Simulation summary

Calculations on gaseous (SiMe2OMe)2O (name: 1,3-dimethoxytetramethyldisiloxane) with r²SCAN-D4//ωB97X-D3(BJ) (remark: not checked against measurements; the ion is at best metastable) yield an EA (adiabatic, anion made up of loosely associated fragments) of -0.18 eV and a vertical detachment energy of the anion (weakly bound fragments) of 3.74 eV. With ωB97M-V//ωB97X-D3(BJ), we obtain for gaseous ZrEtCl2 (name: dichloro(ethyl)zirconium) (remark: not checked against measurements; a ground state's spin is unsure) an adiabatic electron affinity EA_ad (anion undergoes rearrangement) of 1.00 eV and a vertical photodetachment energy of the anion in its rearranged form of 1.14 eV. With B2GP-PLYP-D3(BJ)//ωB97X-D3(BJ), we obtain for gaseous Mo(CO)5(PH3) (name: pentacarbonyl(phosphine)molybdenum) (remark: not checked against measurements; the ion is at best metastable) an adiabatic EA of 0.50 eV and a first VDE of the corresponding monoanion of 0.57 eV. Calculations on gaseous AlH2Et (name: ethyldihydridoaluminium) with B2GP-PLYP-D3(BJ)//ωB97X-D3(BJ) (remark: not checked against measurements) yield an adiabatic EA of 0.15 eV and a first VDE of the corresponding monoanion of 0.82 eV. Calculations on gaseous GaMe2(NHMe) (name: dimethyl(methylamido)gallium) with CCSD(T)//ωB97X-D3(BJ) (remark: not checked against measurements; the ion is at best metastable) yield an adiabatic EA of -0.27 eV and a first VDE of the corresponding monoanion of 0.51 eV. With r²SCAN-D4//ωB97X-D3(BJ), we obtain for gaseous Hf(MeCp)Me(OMe) (name: methoxo(methyl)(methylcyclopentadienyl)hafnium) (remark: not checked against measurements; more diffuse functions might bind the anion more) an adiabatic EA of 0.13 eV and a first VDE of the corresponding monoanion of 0.16 eV. With r²SCAN-D4//ωB97X-D3(BJ), we obtain for gaseous Ni(dmamp) (name: (1-dimethylamino-2-methyl-2-propoxo)nickel) (remark: not checked against measurements; a ground state's spin is unsure) an adiabatic EA of 0.49 eV and a first VDE of the corresponding monoanion of 0.68 eV. With ωB97M-V//ωB97X-D3(BJ), we obtain for gaseous GeMe(OMe)3 (name: trimethoxy(methyl)germane) (remark: not checked against measurements; the ion is at best metastable) an adiabatic EA of -0.40 eV and a first VDE of the corresponding monoanion of 1.74 eV. With PBE0-D3(BJ)//ωB97X-D3(BJ), we obtain for gaseous MoCl2(NCMe)2 (name: bis(acetonitrile)dichloromolybdenum) (remark: not checked against measurements; a ground state's spin is unsure; the ion is at best metastable) an adiabatic EA of 0.48 eV and a first VDE of the corresponding monoanion of 0.54 eV. Calculations on gaseous Ir(O2CH) (name: (formato)iridium) with B2GP-PLYP-D3(BJ)//ωB97X-D3(BJ) (remark: not checked against measurements; a ground state's spin is unsure; spin-contaminated) yield an adiabatic electron affinity EA_ad (anion undergoes rearrangement) of 2.01 eV and a vertical photodetachment energy of the anion in its rearranged form of 2.34 eV. With B2GP-PLYP-D3(BJ)//ωB97X-D3(BJ), we obtain for gaseous GaH2(NMe2) (name: (dimethylamido)dihydridogallium) (remark: not checked against measurements; the ion is at best metastable) an adiabatic EA of -0.10 eV and a first VDE of the corresponding monoanion of 0.65 eV. With CCSD(T)//ωB97X-D3(BJ), we obtain for gaseous SiH2Et (name: ethyldihydridosilicon) an adiabatic EA of 1.22 eV. Calculations on gaseous Si(iPr)Cl2 (name: dichloro(isopropyl)silicon) with r²SCAN-D4//ωB97X-D3(BJ) (remark: this method's mean absolute error is over its lab check's limit) yield an adiabatic EA of 2.03 eV. With PBE0-D3(BJ)//ωB97X-D3(BJ), we obtain for gaseous Si(CF3)Cl (name: chloro(trifluoromethyl)silicon) (remark: this method's mean absolute error is over its lab check's limit) an adiabatic EA of 1.86 eV. With PBE0-D3(BJ)//ωB97X-D3(BJ), we obtain for gaseous SiF3(OMe) (name: trifluoro(methoxy)silane) (remark: not checked against measurements; the ion is at best metastable) an adiabatic EA of -0.61 eV and a first VDE of the corresponding monoanion of 1.82 eV. Calculations on gaseous Si(CF3)4 (name: tetrakis(trifluoromethyl)silane) with PBE0-D3(BJ)//ωB97X-D3(BJ) (remark: this method's mean absolute error is over its lab check's limit) yield an adiabatic EA of 1.35 eV. With ωB97M-V//ωB97X-D3(BJ), we obtain for gaseous LaOF (name: fluorooxolanthanum) (remark: not checked against measurements; the ion may have a lower form) an adiabatic EA of 0.67 eV and a first VDE of the corresponding monoanion of 0.84 eV. Calculations on gaseous GeH3(OiPr) (name: isopropoxygermane) with CCSD(T)//ωB97X-D3(BJ) (remark: not checked against measurements; the ion is at best metastable) yield an adiabatic EA of -0.70 eV and a first VDE of the corresponding monoanion of 1.16 eV. With ωB97M-V//ωB97X-D3(BJ), we obtain for gaseous AlH2(thf) (name: dihydrido(tetrahydrofuran)aluminium) (remark: not checked against measurements) an EA (adiabatic, anion made up of loosely associated fragments) of 0.51 eV. With r²SCAN-D4//ωB97X-D3(BJ), we obtain for gaseous ZrCp(NMe2)3 (name: (cyclopentadienyl)tris(dimethylamido)zirconium) (remark: not checked against measurements; the ion is at best metastable) an adiabatic EA of -0.12 eV and a first VDE of the corresponding monoanion of 0.40 eV. With ωB97M-V//ωB97X-D3(BJ), we obtain for gaseous CHFCN (remark: not checked against measurements) an adiabatic EA of 1.57 eV. With ωB97M-V//ωB97X-D3(BJ), we obtain for gaseous BFBr2 (name: dibromofluoroborane) (remark: not checked against measurements) an adiabatic EA of 0.41 eV and a first VDE of the corresponding monoanion of 1.84 eV. With CCSD(T)//ωB97X-D3(BJ), we obtain for gaseous CHF2O (name: difluoromethoxy radical) an adiabatic EA of 3.73 eV. With ωB97M-V//ωB97X-D3(BJ), we obtain for gaseous SeO (name: selenium monoxide) an adiabatic EA of 1.44 eV.